With PBEsol on rescaled r²SCAN geometries, we obtain for the C–vacancy complex in Re (P63/mmc, #194) (remark: not checked against measurements) a log10 of the vacancy-to-host-atom ratio at which half of the carbon is trapped at 100 °C of -8.7, a log10 of the vacancy-to-host-atom ratio at which half of the carbon is trapped at 400 °C of -5.3 and a log10 of the vacancy-to-host-atom ratio at which half of the carbon is trapped at 800 °C of -3.7. With PBEsol on rescaled r²SCAN geometries, we obtain for the C–vacancy complex in Os (P63/mmc, #194) (remark: not checked against measurements) a log10 of the vacancy-to-host-atom ratio at which half of the carbon is trapped at 100 °C of -25.6, a log10 of the vacancy-to-host-atom ratio at which half of the carbon is trapped at 400 °C of -14.6 and a log10 of the vacancy-to-host-atom ratio at which half of the carbon is trapped at 800 °C of -9.6. With r²SCAN+rVV10 on rescaled r²SCAN geometries, we obtain for C trapped at a vacancy of Zr in ZrSi2 (Cmcm) (remark: not checked against measurements) a log10 of the vacancy-to-host-atom ratio at which half of the carbon is trapped at 100 °C of -17.7, a log10 of the vacancy-to-host-atom ratio at which half of the carbon is trapped at 400 °C of -10.1 and a log10 of the vacancy-to-host-atom ratio at which half of the carbon is trapped at 800 °C of -6.6.